When the reaction Mo(PhEt)2 → C16H19Mo* + H* (by C-H scission; Mo(PhEt)2 = bis(ethylbenzene)molybdenum) at a full inhibitor layer of pyridine (bound by pyridine → C5H4N* + ½ H2; 4.7 per nm²), less one molecule per cell, on clean (110) facet of W (1.48 nm² cell, gas at 10 Pa) is calculated with transition-state theory on rev-vdW-DF2//r2SCAN+rVV10 (remark: not checked against measurements; a spectator ligand has slipped on or left its metal; other bonds change too; the inhibitors move aside, over an unknown barrier; with estimated vibrations), the Arrhenius activation energy of the reaction from the adsorbed state at 250 °C is 0.95 eV, the decadic logarithm of the rate coefficient in s⁻¹ for reaction out of the adsorbed state at 250 °C is 2.5 and the log10 of the back-reaction rate constant in s⁻¹ at 250 °C is 5.7.
When the reaction Cl* + aniline → NHPh* + HCl on β-Si3N4(0001) (surface coverage per nm²: 6.0 Cl, 6.0 NH) (1.50 nm² cell, gas at 10 Pa) is calculated with transition-state theory on ωB97M-V//r2SCAN+rVV10 (remark: r2SCAN+rVV10 missed its lab check on sticking probabilities), the Arrhenius activation energy of the reaction from the adsorbed state at 250 °C is 1.76 eV, the decadic logarithm of the rate coefficient in s⁻¹ for reaction out of the adsorbed state at 250 °C is -6.4, the log10 of the back-reaction rate constant in s⁻¹ at 250 °C is -2.9 and the log10 of the reaction probability per impingement at T = 250 °C is -19.4.
When the reaction [C6H5N]H* + Hf(NMe2)4 → [C6H5N]Hf(NMe2)3* + HNMe2 (Hf(NMe2)4 = tetrakis(dimethylamido)hafnium) at a full inhibitor layer of aniline (bound by aniline + OH* → C6H6N* + H2O; 4.5 per nm²) on a-Al2O3 slab with 7.2 surface OH per nm² (1.11 nm² cell, gas at 10 Pa) is calculated with transition-state theory on r2SCAN+rVV10 (remark: not checked against measurements; from a constrained structure, not a true saddle; one patch of a glass that a learned potential made; the slab has a lower form; with estimated vibrations), the Arrhenius activation energy of the reaction from the adsorbed state at 250 °C is 5.00 eV, the log10 of the forward prefactor in s⁻¹ at 250 °C, with the adsorbed state as the initial state is 9.9, the decadic logarithm of the rate coefficient in s⁻¹ for reaction out of the adsorbed state at 250 °C is -38.3 and the log10 of the reaction probability per impingement at T = 250 °C is -51.5.
When the reaction [C6H5N]H* + TaCl5 → [C6H5N]TaCl4* + HCl at a full inhibitor layer of aniline (bound by aniline → C6H6N* + ½ H2; 2.6 per nm²) on bare Mo(110) (1.54 nm² cell, gas at 10 Pa) is calculated with transition-state theory on optB88-vdW//r2SCAN+rVV10 (remark: not checked against measurements; with estimated vibrations), the Arrhenius activation energy of the reaction from the adsorbed state at 400 °C is 1.05 eV, the decadic logarithm of the rate coefficient in s⁻¹ for reaction out of the adsorbed state at 400 °C is 5.4, the log10 of the back-reaction rate constant in s⁻¹ at 400 °C is 8.4, the Arrhenius activation energy for product desorption into the gas phase at 400 °C is 0.42 eV, the lg(k_des/s⁻¹) for gaseous product desorption, T = 400 °C is 12.1 and the log10 of the reaction probability per impingement at T = 400 °C is -5.6.
We ran transition-state theory on rev-vdW-DF2//r2SCAN+rVV10 on the reaction O-H* + RuCp2 → O-Ru(C5H5)* + CpH (RuCp2 = bis(cyclopentadienyl)ruthenium) on TiN(111), with a full layer of O in the places of the next N, and H on one O in three (0.93 nm² cell, gas at 10 Pa) (remark: this method missed its lab check on sticking probabilities; the path was followed in a higher electronic state) and found that its Arrhenius activation energy of the reaction from the adsorbed state at 250 °C is 2.30 eV, its decadic logarithm of the rate coefficient in s⁻¹ for reaction out of the adsorbed state at 250 °C is -9.1, its log10 of the back-reaction rate constant in s⁻¹ at 250 °C is 9.5 and its log10 of the reaction probability per impingement at T = 250 °C is -18.9.
We ran transition-state theory on optB88-vdW//r2SCAN+rVV10 on the reaction [C6H6N]* + MoCl5 → Cl* + [C6H6N]MoCl4* at a full inhibitor layer of aniline (bound by aniline + OH* → C6H6N* + H2O; 3.9 per nm²) on a-Ta2O5 slab with 4.7 surface OH per nm² (1.27 nm² cell, gas at 10 Pa) (remark: not checked against measurements; from a constrained structure, not a true saddle; its electronic state is in doubt; one patch of a glass that a learned potential made; the adsorbed precursor is ionized, so this holds only at about one per cell; the slab has a lower form; the top may be a constrained point on the way into the layer; with estimated vibrations) and found that its Arrhenius activation energy of the reaction from the adsorbed state at 400 °C is 0.71 eV, its decadic logarithm of the rate coefficient in s⁻¹ for reaction out of the adsorbed state at 400 °C is 7.4 and its lg(r_f / s⁻¹) per site, reverse reaction excluded, T = 400 °C is 1.2.
We ran transition-state theory on r2SCAN+rVV10 on the reaction SiMe2(tBu)(NMe2) → C8H20NSi* + H* (by C-H scission; SiMe2(tBu)(NMe2) = (tert-butyl)(dimethylamino)dimethylsilane) on bare Ru(0001) (1.01 nm² cell, gas at 10 Pa) (remark: this method missed its lab check on sticking probabilities) and found that its Arrhenius activation energy of the reaction from the adsorbed state at 250 °C is 0.22 eV, its log10 of the forward prefactor in s⁻¹ at 250 °C, with the adsorbed state as the initial state is 12.6, its decadic logarithm of the rate coefficient in s⁻¹ for reaction out of the adsorbed state at 250 °C is 10.4, its log10 of the back-reaction rate constant in s⁻¹ at 250 °C is 1.7 and its log10 of the reaction probability per impingement at T = 250 °C is 0.0.
We ran transition-state theory on r2SCAN+rVV10 on the reaction Ru(EtCp)2 → Ru(EtCp)* + EtCp* (Ru(EtCp)2 = bis(ethylcyclopentadienyl)ruthenium) at a full inhibitor layer of benzenethiol (bound by PhSH → C6H5S* + ½ H2; 5.4 per nm²) on clean (111) facet of Cu (1.48 nm² cell, gas at 10 Pa) (remark: not checked against measurements; a surface atom is drawn up, over an unknown barrier; from a constrained structure, not a true saddle; with estimated vibrations) and found that its Arrhenius activation energy of the reaction from the adsorbed state at 250 °C is 3.97 eV, its log10 of the forward prefactor in s⁻¹ at 250 °C, with the adsorbed state as the initial state is 13.9, its decadic logarithm of the rate coefficient in s⁻¹ for reaction out of the adsorbed state at 250 °C is -24.4 and its log10 of the reaction probability per impingement at T = 250 °C is -37.8.
We ran transition-state theory on rev-vdW-DF2//r2SCAN+rVV10 on the reaction O-H* + HfCp(NMe2)3 → O-Hf(C5H5)(NMe2)2* + HNMe2 (HfCp(NMe2)3 = (cyclopentadienyl)tris(dimethylamido)hafnium) at a full inhibitor layer of (dimethylamino)trimethylsilane (bound by SiMe3(NMe2) + H* → SiC3H9* + C2H7N; 2.5 per nm²) on amorphous HfO2 with 6.7 OH per nm² (1.19 nm² cell, gas at 10 Pa) (remark: not checked against measurements; a surface atom is drawn up, over an unknown barrier; an unconfirmed saddle; one patch of a glass that a learned potential made; with estimated vibrations) and found that its Arrhenius activation energy of the reaction from the adsorbed state at 250 °C is 2.08 eV, its decadic logarithm of the rate coefficient in s⁻¹ for reaction out of the adsorbed state at 250 °C is -11.9, its log10 of the back-reaction rate constant in s⁻¹ at 250 °C is 6.5 and its log10 of the reaction probability per impingement at T = 250 °C is -25.2.
When the reaction O-H* + Mo(PhEt)2 → O-Mo(PhEt)(PhEt·H)* (Mo(PhEt)2 = bis(ethylbenzene)molybdenum) at a full inhibitor layer of butylphosphonic acid (bound by BuPO3H2 + OH* → PC4H10O3* + H2O; 3.4 per nm²), less one molecule per cell, on a-SiO2 slab with 4.1 surface OH per nm² (1.45 nm² cell, gas at 10 Pa) is calculated with transition-state theory on rev-vdW-DF2//r2SCAN+rVV10 (remark: not checked against measurements; a spectator ligand has slipped on or left its metal; an unconfirmed saddle; one patch of a glass that a learned potential made; the slab has a lower form; with estimated vibrations), the Arrhenius activation energy of the reaction from the adsorbed state at 250 °C is 3.03 eV, the decadic logarithm of the rate coefficient in s⁻¹ for reaction out of the adsorbed state at 250 °C is -16.4, the log10 of the back-reaction rate constant in s⁻¹ at 250 °C is -3.6 and the log10 of the reaction probability per impingement at T = 250 °C is -27.9.
We ran transition-state theory on optB88-vdW//r2SCAN+rVV10 on the reaction N-H* + Ru(acac)3 → N-Ru(acac)2* + Hacac (Ru(acac)3 = tris(acetylacetonato)ruthenium) on AlN(0001) with 3/4 ML NH2 and 1/4 ML NH3 on the top-layer Al atoms (1.00 nm² cell, gas at 10 Pa) (remark: r2SCAN+rVV10 missed its lab check on sticking probabilities; a higher saddle may lie on the way; crowded by its periodic images; the polar slab has an unscreened field) and found that its Arrhenius activation energy of the reaction from the adsorbed state at 250 °C is 1.08 eV, its decadic logarithm of the rate coefficient in s⁻¹ for reaction out of the adsorbed state at 250 °C is 1.5, its log10 of the back-reaction rate constant in s⁻¹ at 250 °C is 11.0 and its log10 of the reaction probability per impingement at T = 250 °C is -9.1.
We ran transition-state theory on optB88-vdW//r2SCAN+rVV10 on the reaction O-H* + RuCp2 → O-Ru(C5H5)* + CpH (RuCp2 = bis(cyclopentadienyl)ruthenium) on hydroxylated monoclinic ZrO2(-111), with 4.5 bridging OH per nm² (1.33 nm² cell, gas at 10 Pa) (remark: r2SCAN+rVV10 missed its lab check on sticking probabilities) and found that its Arrhenius activation energy of the reaction from the adsorbed state at 250 °C is 1.76 eV, its decadic logarithm of the rate coefficient in s⁻¹ for reaction out of the adsorbed state at 250 °C is -4.7, its log10 of the back-reaction rate constant in s⁻¹ at 250 °C is 7.3 and its log10 of the reaction probability per impingement at T = 250 °C is -13.8.